Simulation summary

Compound, Symmetry, Case, Theory, Remark, Result
MgO, Fm-3m, "N on O's site, charge +2, spin 1/2, about C2v symmetry, nucleus: Mg with 5 O at 1.93 to 2.16 Å and 1 N at 1.98 Å, 1.98 Å from the atom with the most spin, mean of 2 alike", PBEsol on HSE06 geometries, this charge is never the stable one, ²⁵Mg nuclear quadrupole coupling constant 10.6 MHz; local spin population from Voronoi analysis -0.003 electrons
Mo(110) with adsorbed AlF3, -, -, detailed balance with unit sticking on RPBE//rev-vdW-DF2, the same calculation in rev-vdW-DF2 missed its lab check on binding energies, log10 k_des(200 °C) in s⁻¹ 3.3; log10 k_des(300 °C) in s⁻¹ 5.5; log10 k_des(400 °C) in s⁻¹ 7.0
gaseous MoCp2F, -, name: bis(cyclopentadienyl)fluoromolybdenum, ωB97X-D3(BJ), -, zero-point vibrational energy 4.710 eV
a free-standing (100) film of 6 cation layers cut from θ (C2/m) Al2O3, -, "indexed on a 11.8 × 2.9 × 5.6 Å cell, in-plane lattice relaxed, with areas as cut, bare", r²SCAN+rVV10, not checked against measurements; the k-mesh can miss a band edge, ionization energy averaged over both surfaces 7.18 eV; electron affinity averaged over both surfaces 1.85 eV; computed E_gap (counting any surface states) 5.33 eV
amorphous InGaZnO4 with an areal OH density of 6.9 groups/nm², -, "reaction O-H* + Si2Cl6 → O-Si(SiCl3)Cl2* + HCl (first ligand exchange; SiCl3 = trichlorosilyl), 1.16 nm² cell", ωB97M-V//r²SCAN+rVV10, r2SCAN+rVV10 missed its lab check on barriers; a barrierless path may exist; one patch of a glass that a learned potential made, E_TS − E(separated reactants) -0.97 eV; ΔE‡_rev (adsorbed products) 0.39 eV
"Cu with native oxide, represented by Cu2O(100) bearing 5.6 bridging OH/nm², compared to a-SiO2 bearing 4.1 OH/nm²", -, "initial uptake of MoOF4 with no inhibitor, precursor at 10 Pa", transition-state theory on optB88-vdW//r²SCAN+rVV10 (no better than guessing on published processes), "r2SCAN+rVV10 missed its lab check on sticking probabilities; first steps on ideal surfaces, not a film's selectivity; one patch of a glass that a learned potential made; the slab has a lower form; this approach missed its lab check on selectivity", log₁₀ of the uptake-rate ratio of oxidized Cu to SiO2 at 250 °C 0.1; log₁₀ of the uptake-rate ratio of oxidized Cu to SiO2 at 400 °C 0.8; log₁₀ of the uptake-rate ratio of oxidized Cu to SiO2 at 550 °C 1.3
[La(H2O)9]3+ + H3SiO4- = [La(H3SiO4)(H2O)7]2+ + 2 H2O (aqueous), -, "ligand, in any protonation state: silicate", ωB97M-V/SMD//B3LYP-D4 with 12 explicit outer waters, this method missed its lab check; the method's mean absolute error on like measurements is 1.8 log units, log10 of the complex formation constant at 25 °C 1.9; standard reaction free energy ΔG° at 25 °C -10.7 kJ/mol
gas-phase EI fragmentation pathway Nb(NH2)5 + e⁻ → [Nb(NH2)4]⁺ + NH2 + 2e⁻, -, -, r²SCAN-D4//ωB97X-D3(BJ), not checked against measurements, thermodynamic threshold (T = 0 K) 8.24 eV
monoclinic ZrO2, P21/c, "Rh on Zr's site, net spin 1 μB at charge 0 and 0 μB at charge -1", DD-r²SCAN + one-dimensional multiphonon theory with HSE06 coupling, "the host also self-traps holes; from an extrapolated curve; other routes probably dominate; such values missed their lab check badly, and real capture can be far faster", "σ_p (direct multiphonon, 300 K, q = -1) 6.6e-20 cm²"
the gas-phase reaction AlEt3 + HF → AlEt2F + C2H6, -, -, CCSD(T)//PBE0-D3(BJ), -, ΔH_rxn at 298 K -205.1 kJ/mol
Ga2O3 with an amorphous structure, -, "O atom (bonded to 3 Ga; to 4 Ga without the defect; 3.83 Å from the defect) at an O vacancy holding one H (charge +1; as H on metal; the missing O was bonded to 3 Ga; nearest metals Ga at 1.7 Å, Ga at 1.9 Å, Ga at 2.1 Å, Ga at 3.3 Å and Ga at 3.4 Å)", DFT (r2SCAN), such values missed their lab check; a learned potential made the glass, NQCC C_Q for ¹⁷O 3.38 MHz; electric field gradient asymmetry parameter 0.77
H abstraction from CH3CH2OH* by Me-amd* yielding CH3CH2O* and HMe-amd* on the (0001) surface of ruthenium, -, "HMe-amd: N,N'-dimethylacetamidine, Me-amd: N,N'-dimethylacetamidinate", optB88-vdW//rev-vdW-DF2, not checked against measurements, "energy change of the surface reaction, each species adsorbed on its own -0.35 eV"